{"formula": "Au1 Ca3 Pt2", "sg": "P4/mmm, No. 123", "xc": "r2SCAN meta-GGA", "states at the Fermi level [per eV per atom]": 0.30}
{"formula": "Ba2AuAl6Si4", "sg": "R-3m", "xc": "r2SCAN meta-GGA", "states at the Fermi level [per eV per atom]": 0.17}
{"formula": "Ge1 Mg1 Sr1", "sg": "P-62m, No. 189", "xc": "r2SCAN meta-GGA", "states at the Fermi level [per eV per atom]": 0.015}
{"formula": "Co3 Cu2 Ga8", "sg": "Cmmm, No. 65", "xc": "r2SCAN meta-GGA", "states at the Fermi level [per eV per atom]": 0.35}